| crystal | space group | system | theory | remark | result |
|---|---|---|---|---|---|
| hexagonal GaN (P63mc) with Sb substituting for 6.25% of the N atoms (2.7×10²¹ cm⁻³) | - | neutral dopants in a periodic supercell, undoped r2SCAN lattice parameters, without SOC | TASK on r2SCAN geometries | not checked against measurements; the valence band edge is ill-defined | theoretical mean position of the lowest impurity band within the gap above E_VBM 0.12 eV; theoretical low-energy edge of the first impurity band in the forbidden gap, referenced to the valence band edge -0.59 eV; theoretical maximum energy of the lowest defect band in the gap above the valence band edge 0.58 eV; percent occupancy of the lowest impurity band in the forbidden gap 100 %; percentage of the lowest impurity band in the gap residing on Sb 34 %; Sb-neighbor share of the lowest in-gap impurity band 22 % |
| AlP:Te (F-43m, [Te] = 1.5×10²¹ cm⁻³, 6.25% of the P sublattice) | - | periodically repeated neutral dopants, lattice constants fixed at the undoped r2SCAN values | r²SCAN | not checked against measurements | mean linear eigenstrain of the cell 0.596 %; doping-induced linear strain coefficient β (ε = βN) 3.92 Å^3; theoretical bandgap shift caused solely by the dopants' lattice strain 0.032 eV |
| low-density SiO2 glass | - | one NO molecule, at one cell's bottleneck, in a ring of 8 Si and 8 O atoms, centred 2.39 Å from the nearest atom of the undisturbed glass, closest contact N to O 2.58 Å | r2SCAN on r2SCAN+rVV10 geometries | not checked against measurements; the glass is a bond-switching model; the search can miss sites where the gas takes an electron or reacts | energy barrier for permeation from the gas phase to the highest saddle point on the most favourable path through the glass 0.50 eV; E_a for diffusion (highest transition state on the easiest route through the glass vs. the most stable site) 0.63 eV |
| a-In–Ga–Zn–O with cation ratio In:Ga:Zn = 10:1:1 | - | O atom (bonded to 2 In and 1 Ga at 1.93 to 2.13 Å), no defects, quench #5 | r2SCAN with semicore states | such values missed their lab check; a learned potential made the glass | ¹⁷O quadrupole coupling C_Q (eQV_zz/h) -4.17 MHz |
| beta-Ga2O3 | - | Br atom occupying an O lattice site, Wyckoff letter i, multiplicity 4, bonded to 3 Ga, mean bond length 1.91 Å | HSE | a charge may not be stable; the carriers may be the host's own; the host's gap may be too narrow; this method missed its lab check | (1+/2+) double donor level above the valence band 0.05 eV |
| monoclinic HfO2 | P21/c | Ca on Hf's site next to N on O's site, charge +1, spin 1, on the O site with 3 Hf at a mean 2.08 Å, about C1 symmetry, nucleus: Ca with 6 O at 2.14 to 2.43 Å and 1 N at 2.37 Å, part of the defect, 2.37 Å from the atom with the most spin | r2SCAN on HSE06 geometries | the isotropic part lacks core polarization | ⁴³Ca Fermi contact coupling -0.03 MHz; anisotropic ⁴³Ca hyperfine constant b (A∥ = a + 2b) -0.91 MHz |
| diamond cubic Si | Fd-3m | Ge on a lattice site neighboring Zn on a lattice site, total spin moment of 1 μB in the -1 charge state and 0 μB in the -2 charge state | r²SCAN | this method missed its lab check | (2-/1-) double acceptor level above the valence band 0.48 eV; (2-/1-) double acceptor level below the conduction band 0.29 eV |
| cyclo[C(CH3)CH2CH2CH2CH] adsorbed on Ir(100) | - | - | rev-vdW-DF2 | this method missed its lab check on binding energies | adsorption free energy in the harmonic approximation at 200 °C and 10 Pa -0.46 eV; adsorption free energy in the harmonic approximation at 300 °C and 10 Pa -0.17 eV; adsorption free energy in the harmonic approximation at 400 °C and 10 Pa 0.12 eV |
| near-interface Ge dangling bond backed by three Ge, GeO2 on Ge(110) | - | 0.8 Å into the Ge from interface 2, total charge 0, reaction: Ge• + H2 → Ge-H + H | r2SCAN+rVV10 | one path at one site in one model; not checked against measurements | reaction energy from isolated reactants to isolated products 1.59 eV |
| a-In–Ga–Zn–O with cation ratio In:Ga:Zn = 3:2:1 | - | Zn atom (bonded to 4 O at 1.90 to 2.03 Å), no defects, quench #8 | r2SCAN with semicore states | such values missed their lab check; a learned potential made the glass | ⁶⁷Zn quadrupole coupling constant (C_Q) -23.3 MHz |
| HF/H3O⁺-mediated cleavage of the Hf–N bond in aqueous solution (oxidised hafnium nitride surface modelled as a HfF3-NH2 cluster) | - | pathway with the new ligand coordinating to the metal first, 3 additional explicit waters, preformed etchant complex at 1 mol/L | ωB97M-V/C-PCM//B3LYP-D4 | this method missed its lab check; the metal has fewer neighbors than in many solids, so may react far more easily than its film; the metal may hold too few waters; ωB97M-V's barriers on metals are below measured ones | Δ‡G at 25 °C (greatest increase from the reactants or any preceding local minimum) 55.4 kJ mol⁻¹; log10 of the pseudo-first-order Eyring rate constant per bond in s⁻¹ at 25 °C and 1 mol/L preassociated etchant 3.1 |
| Al2O3/GaN(0001) | - | N atom (bonded to 3 Ga at 1.85 Å; 2.1 Å from the defect's centre; 3.5 Å into the GaN from the interface at the N face (000-1) of GaN) at a Ga vacancy (charge -2; spin moment 1 μB; 4.2 Å into the GaN from the interface at the N face (000-1) of GaN) in a stack | PBEsol ΔSCF on HSE06 geometries | atoms' shifts narrowly missed their lab check; one small model of the interface; the glass has partly ordered | initial-state N 1s CLS vs. the mean line of the defect-free GaN interior -1.77 eV; N 1s final-state shift vs. the average peak position in the interior of the pristine GaN -0.26 eV |